DFT results

According to r2SCAN on r2SCAN+rVV10 geometries, a surface Nb atom (bonded to 14 Nb; 2.2 Å below the surface's top heavy atom; one of 16 alike) of clean Nb(110) surface has a Bader charge of Nb (ground state) of 0.10 e and a Bader charge of Nb (with the core hole, counting its charge) of -0.59 e.
According to r2SCAN+rVV10, the reaction Ru(tmm)(CO)3 → Ru(tmm)(CO)2* + CO (Ru(tmm)(CO)3 = tricarbonyl(trimethylenemethane)ruthenium) at a full inhibitor layer of 3-hexyne (bound by hexyne + H* → C6H11*; 3.0 per nm²), less one molecule per cell, on hydroxylated monoclinic ZrO$_{2}$($\bar{1}$11) facet bearing 4.5 bridging OH groups per square nanometer (1.33 nm² cell) (remark: not checked against measurements; an unconfirmed saddle; the reference layer relaxed to a lower form) has a transition-state energy (relative to the separated reactants) of 1.46 eV, an activation barrier (from the adsorbed state) of 2.13 eV and a shift of the transition-state energy by the inhibitor (inhibited less uninhibited surface, each at its best site) of 0.76 eV.
According to PBE0-D3(BJ)//ωB97X-D3(BJ), the gas-phase dissociative electron attachment e⁻ + SeF4 → SeF3 + F⁻ (remark: not checked against measurements) has a thermochemical threshold energy at 0 K of 0.53 eV.
At the LAK on r2SCAN geometries level, an In atom (bonded to 5 O; to 6 O without the defect; 3.84 Å from the defect) at an O vacancy holding one H (charge +1; as H on metal; the missing O was bonded to 3 In and 1 Zn; nearest metals In at 1.9 Å, In at 2.5 Å, In at 2.5 Å, Zn at 2.6 Å and In at 3.3 Å) in amorphous oxide with a metal composition of In:Ga:Zn = 5:1:3 (remark: such values missed their lab check, which had only other elements; a learned potential made the glass; includes a lasting rearrangement of the glass) shows a quadrupole coupling C_Q of ¹¹⁵In of -206 MHz.
According to HSE06 on r2SCAN geometries, an O atom (bonded to 2 In and 2 Zn at 1.94 to 2.25 Å) in amorphous In-Ga-Zn oxide (In:Ga:Zn = 2:1:2) (defect-free, quenched sample 2) (remark: such values missed their lab check; a learned potential made the glass) has a quadrupole coupling C_Q of ¹⁷O of 1.91 MHz.
At the r²SCAN level, a Ga atom (bonded to 5 O; 3.74 Å from the defect) at an O vacancy (charge 0; the missing O was bonded to 2 In, 1 Ga and 1 Zn; nearest metals In at 2.0 Å, In at 2.1 Å, Ga at 2.4 Å, Zn at 2.4 Å and In at 3.2 Å) in InGaZnO$_{4}$ (amorphous) (remark: such values missed their lab check; a learned potential made the glass) shows a quadrupole coupling C_Q of ⁷¹Ga of 10.7 MHz and a field-gradient asymmetry η of 0.25.
At the HSE06 (partly with r2SCAN force constants) + T-matrix and Boltzmann transport level, a silicon interstitial in α-Ge (charge +2, no free-carrier scattering, 1e20 defects/cm³) (remark: the same calculation in r2SCAN missed its lab check on dopants that give free carriers; from a small supercell, whose images affect the defect strongly) shows a mean phonon-defect scattering rate from the force-constant change alone (0.5 THz) of 0.0069 ns⁻¹, a mean phonon-defect scattering rate from the force-constant change alone (1 THz) of 0.11 ns⁻¹, a mean phonon-defect scattering rate from the force-constant change alone (1.5 THz) of 1.0 ns⁻¹, a mean phonon-defect scattering rate from the force-constant change alone (2 THz) of 36 ns⁻¹, a mean phonon-defect scattering rate from the force-constant change alone (3 THz) of 38 ns⁻¹ and a mean phonon-defect scattering rate from the force-constant change alone (4 THz) of 230 ns⁻¹.
At the HSE06-D3(BJ)//r2SCAN+rVV10 with a ωB97M-V cluster correction level, the reaction SnCl2(g) + H* → SnHCl2* (insertion in a surface bond) at a surface Ge atom next to Ge on H/Si(001)-(2×1) surface (2.36 nm² cell) (remark: not checked against measurements) shows an adsorption energy before reaction (negative if bound) of -0.70 eV and a reaction energy (from the separated reactants to the product) of -0.71 eV.
At the HSE level, Zn on Si's site next to interstitial O in diamond cubic Si (Fd-3m) (in its lowest form at each charge) shows a relaxation volume (charge 0) of 6.7 Å³, a slope of the formation energy with tensile biaxial strain in the (001) plane (charge 0, minimum over orientations) of -121 meV/%, a slope of the formation energy with tensile biaxial strain in the (001) plane (charge 0, maximum over orientations) of 89 meV/%, a slope of the formation energy with tensile strain under uniaxial stress along [110] (charge 0, minimum over orientations) of -76 meV/% and a slope of the formation energy with tensile strain under uniaxial stress along [110] (charge 0, maximum over orientations) of 159 meV/%.
At the unimolecular rate theory on ωB97M-V//PBE0-D3(BJ) level, gaseous HfBr3 (10 Pa in 100 Pa of N2) (remark: this method missed its lab check on main-group rates; spin-contaminated) shows a log10 of an upper bound on the total one-step unimolecular decomposition rate in s⁻¹ (100 °C) of -42.8, a log10 of an upper bound on the total one-step unimolecular decomposition rate in s⁻¹ (200 °C) of -31.0, a log10 of an upper bound on the total one-step unimolecular decomposition rate in s⁻¹ (300 °C) of -23.4 and a log10 of an upper bound on the total one-step unimolecular decomposition rate in s⁻¹ (400 °C) of -18.2.
At the r2SCAN with HSE06 band edges level, oxygen-site carbon in C-type Sc$_{2}$O$_{3}$ (remark: an unsure finite-size correction; a charge may not be stable; the host's gap may be too narrow) shows a transition level above valence band (+4/+3) of 2.44 eV and a transition level below conduction band (+4/+3) of 3.25 eV.
According to ωB97M-V/SMD//B3LYP-D4, Si–N bond cleavage in the silicon oxynitride cluster model Si(OSiH$_{3}$)(NH$_{2}$)$_{2}$-NHSiH$_{3}$ by HF$_{2}$⁻ in aqueous solution (3 further explicit waters, etchant at 1 mol/L, associative path) (remark: this method missed its lab check; in ωB97M-V/SMD it lies below a neighboring minimum, so is no barrier from that side) has a Gibbs energy of the second transition state relative to the separated reactants (H transfer, 25 °C) of 46.0 kJ/mol and a Gibbs energy of the third transition state relative to the separated reactants (H transfer, 25 °C) of 47.9 kJ/mol.
According to ωB97M-V//PBE0-D3(BJ), the gas-phase reaction Ta(OEt)5 → Ta(OH)(OEt)4 + C2H4 (remark: not checked against measurements) has an activation enthalpy at 298 K (one step) of 257.4 kJ/mol, a Gibbs energy of activation at 298 K and 1 bar (one step) of 257 kJ/mol, a Gibbs energy of activation at 500 K and 1 bar (one step) of 256 kJ/mol and a Gibbs energy of activation at 700 K and 1 bar (one step) of 255 kJ/mol.
At the CCSD(T)//PBE0-D3(BJ) level, the gas-phase reaction [Ag(OtBu)]2 → 2 Ag(OtBu) (remark: not checked against measurements) shows a dissociation enthalpy at 298 K of 187.0 kJ/mol.
At the r2SCAN+rVV10 level, HCl adsorbed on fluorinated anatase TiO2(001), with 4.7 terminal F per nm² (coverage 0.78 per nm², intact) (remark: not checked against measurements; the real surface's reconstruction is left out) shows an adsorption energy (negative if bound) of -0.47 eV.
According to r2SCAN + Boltzmann transport with a constant relaxation time, Ba$_{3}$Ge$_{5}$ (Cmcm, #63) (r2SCAN structure, axes b < a < c) (remark: this method missed its lab check on Hall coefficients for a constant mean free path; a component's sign depends on the scattering that is assumed) has an ordinary weak-field Hall coefficient at 295 K (negative if electron-like) (field along a) of 9.78 ×10⁻¹⁰ m³/C, an ordinary weak-field Hall coefficient at 295 K (negative if electron-like) (field along b) of 7.91 ×10⁻¹⁰ m³/C, an ordinary weak-field Hall coefficient at 295 K (negative if electron-like) (field along c) of 0.417 ×10⁻¹⁰ m³/C and an ordinary weak-field Hall coefficient at 295 K (negative if electron-like) (averaged over directions) of 6.04 ×10⁻¹⁰ m³/C.
According to PBE0-D3(BJ)//ωB97X-D3(BJ), the Cl-loss channel forming CHBr⁻ in DEA to gaseous CHClBr (remark: not checked against measurements) has a thermochemical threshold energy at 0 K of 2.35 eV.
According to r2SCAN+rVV10, the reaction S-H* + Hf(NMe2)4 → S-Hf(NMe2)3* + HNMe2 (first ligand exchange) on zinc-blende ZnS(110), with one H2S for each top Zn, a third of them split into SH and H (1.22 nm² cell) (remark: the reference surface relaxed to a lower form) has a zero-point correction to the adsorption energy before reaction of 0.00 eV and a zero-point correction to the reaction energy (from the separated reactants to the separated products) of 0.11 eV.
At the harmonic transition-state theory on rev-vdW-DF2 level, cleavage of hydrogen from surface-bound CH$_{3}$OH, with CH$_{3}$O and H both staying adsorbed, on CoSi$_{2}$(111) terminated by silicon (remark: this method missed its lab check on barriers) shows a log10 of the forward rate constant in s⁻¹ (200 °C) of 10.9, a log10 of the forward rate constant in s⁻¹ (300 °C) of 11.2, a log10 of the forward rate constant in s⁻¹ (400 °C) of 11.4, a log10 of the backward rate constant in s⁻¹ (300 °C, per site at unit coverages) of 4.4 and a log10 of the reaction probability per collision from the gas (300 °C) of -0.6.
At the scalar-relativistic r2SCAN level, an isolated pair of neutral K and Ta atoms (lowest electronic state found, positive if the Ta end is positive) shows a dipole moment (1.3 Å apart) of -0.17 D, a dipole moment (1.4 Å apart) of -0.61 D, a dipole moment (1.5 Å apart) of -1.14 D, a dipole moment (1.6 Å apart) of -1.71 D, a dipole moment (1.8 Å apart) of -3.06 D and a dipole moment (2 Å apart) of -4.79 D.
At the ωB97M-V without VV10//ωB97X-D3(BJ) level, gaseous In(NMe2) (name: (dimethylamido)indium) (remark: not checked against measurements) shows a mean static electronic polarizability of 12.5 Å³.
At the transition-state theory on RPBE with PBEsol's prefactor level, a single Rh adatom at a B-type step on Rh(111) with Ta in every other edge site (remark: the same calculation in r2SCAN+rVV10 missed its lab check on barriers; the added element's arrangement is assumed) shows a rate per path of hopping along the step's foot (25 °C) of 0.10 s⁻¹, a rate per path of hopping along the step's foot (100 °C) of 48 s⁻¹, a rate per path of hopping along the step's foot (250 °C) of 52000 s⁻¹ and a rate per path of hopping along the step's foot (400 °C) of 2.5e+06 s⁻¹.
According to transition-state theory on optB88-vdW//r2SCAN+rVV10, H2O adsorbed on a full inhibitor layer of hexamethyldisilazane (bound by SiMe3(NHSiMe3) + H* → SiC3H9* + SiC3H11N; 2.5 per nm²) on amorphous HfO2 with 6.7 OH per nm² (1.19 nm² cell) (remark: r2SCAN+rVV10 missed its lab check on layers' densities and losses; one patch of a glass that a learned potential made) has a Arrhenius activation energy of molecular desorption (250 °C) of 0.84 eV, a log10 of the rate constant of molecular desorption in s⁻¹ (150 °C) of 6.5, a log10 of the rate constant of molecular desorption in s⁻¹ (250 °C) of 8.4, a log10 of the rate constant of molecular desorption in s⁻¹ (350 °C) of 9.7 and a log10 of the rate constant of molecular desorption in s⁻¹ (450 °C) of 10.6.
At the TASK on r2SCAN geometries level, ZnO (P63mc) with Ca on 6.25% of the Zn sites (2.6×10²¹ cm⁻³) (periodic array of neutral dopants, at the undoped r2SCAN lattice, no spin-orbit coupling) (remark: the same calculation in HSE06 missed its lab check) shows a computed change in the band gap on doping (between the host-like band edges) of 0.177 eV.